DFT results

HSE06 run on Ba3CaGa3 [P63/mmc], neutral Ga interstitial, 42-atom cell finished: electronic DOS in a window of about ±0.4 eV centered on the Fermi energy = 0.485 states/eV per atom
PBEsol run on Mg3ZnAl3 [P63/m], Hg substituting for Al, 1 in 12 (remark: doubtful) finished: electronic DOS in a window of about ±0.4 eV centered on the Fermi energy = 0.359 states/eV per atom
r²SCAN run on CrRh7 [Fm-3m], Mo substituting for Cr, 1 in 4 finished: electronic DOS in a window of about ±0.4 eV centered on the Fermi energy = 1.103 states/eV per atom, spin polarisation in the vicinity of the Fermi level = 13.66 %, maximum local spin moment = 3.051 μB
PBEsol run on Hf5Ir3 [P63/mcm] finished: electronic DOS in a window of about ±0.4 eV centered on the Fermi energy = 0.844 states/eV per atom
r²SCAN run on AgCu4Bi [F-43m], Ni incorporated on the Cu sublattice (Ni_{Cu}), substitution level 1/16 finished: electronic DOS in a window of about ±0.4 eV centered on the Fermi energy = 0.324 states/eV per atom
LDA run on Hf2WGa2 [P4/mbm] finished: electronic DOS in a window of about ±0.4 eV centered on the Fermi energy = 0.570 states/eV per atom
LDA run on Co2AlSi [P21] finished: electronic DOS in a window of about ±0.4 eV centered on the Fermi energy = 0.793 states/eV per atom, spin polarisation in the vicinity of the Fermi level = -7.15 %, maximum local spin moment = 0.149 μB
PBEsol run on Sr3In2Sn2 [Immm], Ge incorporated on the Sn sublattice (Ge_{Sn}), substitution level 1/10 (remark: doubtful: it relaxed to a cell whose proportions differ from the given one's by over 8%) finished: electronic DOS in a window of about ±0.4 eV centered on the Fermi energy = 0.371 states/eV per atom